uncovered Mo(110) compared with a SiOCH surrogate, methylated amorphous SiO<sub>2</sub> carrying 2.8 Si-bound CH<sub>3</sub> and 1.4 OH per nm², initial uptake of bis(ethylcyclopentadienyl)ruthenium after the inhibitor pyridine (100 Pa; a layer with a one-molecule gap in each cell wherever it stays), precursor supplied at 10 Pa; transition-state theory on r2SCAN+rVV10 (no better than guessing on published processes) (remark: this method missed its lab check on sticking probabilities; first steps on ideal surfaces, not a film's selectivity; one patch of a glass that a learned potential made; the slab may have a lower form; this approach missed its lab check on selectivity; uptake on Mo(110) may be too high; uptake on SiOCH may be too high); log10 of the uptake selectivity for Mo(110) over SiOCH (ratio of rates) at 250 °C 12.6; log10 of the uptake selectivity for Mo(110) over SiOCH (ratio of rates) at 350 °C 9.7